DFT results

According to transition-state theory on r2SCAN+rVV10 with RPBE's prefactor, a single In atom adsorbed on Fe(100) (remark: this method missed its lab check on barriers) has a per-path rate constant for hopping in the lowest-barrier direction at 25 °C of 3400 s⁻¹, a per-path rate constant for hopping in the lowest-barrier direction at 100 °C of 210000 s⁻¹, a per-path rate constant for hopping in the lowest-barrier direction at 250 °C of 2.3e+07 s⁻¹ and a per-path rate constant for hopping in the lowest-barrier direction at 400 °C of 3.1e+08 s⁻¹.
According to transition-state theory on r2SCAN+rVV10, a lone niobium adatom on monolayer MoSe2 (remark: this method missed its lab check on barriers) has a per-path rate constant for hopping in the lowest-barrier direction at 25 °C of 1100 s⁻¹, a per-path rate constant for hopping in the lowest-barrier direction at 100 °C of 110000 s⁻¹, a per-path rate constant for hopping in the lowest-barrier direction at 250 °C of 1.8e+07 s⁻¹ and a per-path rate constant for hopping in the lowest-barrier direction at 400 °C of 3.2e+08 s⁻¹.
At the transition-state theory on PBEsol with r2SCAN+rVV10's prefactor level, a lone silicon adatom on monolayer WS2 (remark: the same calculation in r2SCAN+rVV10 missed its lab check on barriers; the search for paths was incomplete; a saddle lies slightly off the traced path; assumes that the spin changes freely along the path) shows a per-path rate constant for hopping in the lowest-barrier direction at 25 °C of 2.5e+08 s⁻¹, a per-path rate constant for hopping in the lowest-barrier direction at 100 °C of 1.3e+09 s⁻¹, a per-path rate constant for hopping in the lowest-barrier direction at 250 °C of 9.2e+09 s⁻¹ and a per-path rate constant for hopping in the lowest-barrier direction at 400 °C of 2.7e+10 s⁻¹.
According to transition-state theory on PBEsol with r2SCAN+rVV10's prefactor, Al/Ta(110) (single adatom, 3% biaxial compression) (remark: not checked against measurements) has a per-path rate constant for hopping in the lowest-barrier direction at 25 °C of 4.6e+07 s⁻¹, a per-path rate constant for hopping in the lowest-barrier direction at 100 °C of 4.6e+08 s⁻¹, a per-path rate constant for hopping in the lowest-barrier direction at 250 °C of 6.5e+09 s⁻¹ and a per-path rate constant for hopping in the lowest-barrier direction at 400 °C of 2.8e+10 s⁻¹.
At the transition-state theory on r2SCAN+rVV10 with PBEsol's prefactor level, a single Zr atom adsorbed on Ti(0001) (remark: this method missed its lab check on barriers) shows a per-path rate constant for hopping in the lowest-barrier direction at 25 °C of 3.3e+09 s⁻¹, a per-path rate constant for hopping in the lowest-barrier direction at 100 °C of 9.7e+09 s⁻¹ and a per-path rate constant for hopping in the lowest-barrier direction at 250 °C of 3.3e+10 s⁻¹.
According to transition-state theory on RPBE with rev-vdW-DF2's prefactor, a single silver adatom on a bare RuO2(110) surface (remark: the same calculation in r2SCAN+rVV10 missed its lab check on barriers; the search for paths was incomplete; the slab's magnetism may be an artefact) has a per-path rate constant for hopping in the lowest-barrier direction at 25 °C of 1.2e+11 s⁻¹.
At the transition-state theory on PBEsol level, a single Ni atom adsorbed on Ir(110) (remark: the same calculation in r2SCAN+rVV10 missed its lab check on barriers) shows a per-path rate constant for hopping in the lowest-barrier direction at 25 °C of 0.36 s⁻¹, a per-path rate constant for hopping in the lowest-barrier direction at 100 °C of 130 s⁻¹, a per-path rate constant for hopping in the lowest-barrier direction at 250 °C of 110000 s⁻¹ and a per-path rate constant for hopping in the lowest-barrier direction at 400 °C of 4.4e+06 s⁻¹.
At the transition-state theory on RPBE with r2SCAN+rVV10's prefactor level, a single W adatom on Al(111) with Ta in a quarter of its top layer (remark: not checked against measurements; the adatom is metastable, as it's lower once it enters or rearranges the surface; the added element's arrangement is assumed) shows a per-path rate constant for hopping in the lowest-barrier direction at 25 °C of 0.00034 s⁻¹, a per-path rate constant for hopping in the lowest-barrier direction at 100 °C of 0.54 s⁻¹, a per-path rate constant for hopping in the lowest-barrier direction at 250 °C of 2400 s⁻¹ and a per-path rate constant for hopping in the lowest-barrier direction at 400 °C of 260000 s⁻¹.
At the transition-state theory on PBEsol with r2SCAN+rVV10's prefactor level, a single Pb adatom on Ru(0001) (remark: the same calculation in r2SCAN+rVV10 missed its lab check on barriers; only a scale, as the barrier is under 3 kT) shows a per-path rate constant for hopping in the lowest-barrier direction at 25 °C of 1.1e+11 s⁻¹, a per-path rate constant for hopping in the lowest-barrier direction at 100 °C of 1.6e+11 s⁻¹, a per-path rate constant for hopping in the lowest-barrier direction at 250 °C of 2.5e+11 s⁻¹ and a per-path rate constant for hopping in the lowest-barrier direction at 400 °C of 3.2e+11 s⁻¹.
According to transition-state theory on r2SCAN+rVV10, an isolated Rh atom adsorbed on the basal plane of single-layer 1T-HfS2 (remark: this method missed its lab check on barriers) has a per-path rate constant for hopping in the lowest-barrier direction at 25 °C of 0.024 s⁻¹, a per-path rate constant for hopping in the lowest-barrier direction at 100 °C of 17 s⁻¹, a per-path rate constant for hopping in the lowest-barrier direction at 250 °C of 30000 s⁻¹ and a per-path rate constant for hopping in the lowest-barrier direction at 400 °C of 1.9e+06 s⁻¹.
According to transition-state theory on rev-vdW-DF2 with r2SCAN+rVV10's prefactor, an isolated Ge atom adsorbed on the basal plane of single-layer 1T-PtS2 (remark: the same calculation in r2SCAN+rVV10 missed its lab check on barriers; only a scale, as the barrier is under 3 kT) has a per-path rate constant for hopping in the lowest-barrier direction at 250 °C of 1.6e+11 s⁻¹ and a per-path rate constant for hopping in the lowest-barrier direction at 400 °C of 2.9e+11 s⁻¹.
According to transition-state theory on RPBE with rev-vdW-DF2's prefactor, a single zinc adatom on a bare RuAl(110) surface (remark: the same calculation in r2SCAN+rVV10 missed its lab check on barriers) has a per-path rate constant for hopping in the lowest-barrier direction at 25 °C of 6.3e+08 s⁻¹, a per-path rate constant for hopping in the lowest-barrier direction at 100 °C of 3.8e+09 s⁻¹, a per-path rate constant for hopping in the lowest-barrier direction at 250 °C of 3e+10 s⁻¹ and a per-path rate constant for hopping in the lowest-barrier direction at 400 °C of 9.5e+10 s⁻¹.
At the transition-state theory on rev-vdW-DF2 with r2SCAN+rVV10's prefactor level, a single Sb adatom on bare GaAs(110) (remark: the same calculation in r2SCAN+rVV10 missed its lab check on barriers) shows a per-path rate constant for hopping in the lowest-barrier direction at 25 °C of 4.5e+06 s⁻¹, a per-path rate constant for hopping in the lowest-barrier direction at 100 °C of 6.2e+07 s⁻¹, a per-path rate constant for hopping in the lowest-barrier direction at 250 °C of 1.2e+09 s⁻¹ and a per-path rate constant for hopping in the lowest-barrier direction at 400 °C of 6.3e+09 s⁻¹.
At the transition-state theory on r2SCAN+rVV10 with PBEsol's prefactor level, a single Sb atom adsorbed on Pd(100) (remark: this method missed its lab check on barriers; the slab's magnetism may be an artefact) shows a per-path rate constant for hopping in the lowest-barrier direction at 25 °C of 5.2e-09 s⁻¹, a per-path rate constant for hopping in the lowest-barrier direction at 100 °C of 7.8e-05 s⁻¹, a per-path rate constant for hopping in the lowest-barrier direction at 250 °C of 4.5 s⁻¹ and a per-path rate constant for hopping in the lowest-barrier direction at 400 °C of 2000 s⁻¹.
According to transition-state theory on r2SCAN+rVV10, Al/Cu(110) (single adatom, 3% biaxial compression) (remark: not checked against measurements; the adatom is metastable, as it's lower once it enters or rearranges the surface; the prefactor is assumed, and may be tenfold off; only a scale, as the barrier is under 3 kT) has a per-path rate constant for hopping in the lowest-barrier direction at 400 °C of 5.9e+11 s⁻¹.
According to transition-state theory on PBEsol, a single Cu adatom on two layers of pseudomorphic Co on Rh(111) (remark: not checked against measurements; the adatom is metastable, as it's lower once it enters or rearranges the surface; the added element's arrangement is assumed; only a scale, as the barrier is under 3 kT) has a per-path rate constant for hopping in the lowest-barrier direction at 100 °C of 2e+11 s⁻¹, a per-path rate constant for hopping in the lowest-barrier direction at 250 °C of 4e+11 s⁻¹ and a per-path rate constant for hopping in the lowest-barrier direction at 400 °C of 5.9e+11 s⁻¹.